GGA-PBEsol gives SrPbBaBN₃ in I4/mmm (remark: doubtful: the cell and its end members may not have kept one structure) an alloy formation enthalpy from the P4/mmm parent compounds Sr₂BaBN₃ and Pb₂BaBN₃ of -31.69 meV per atom.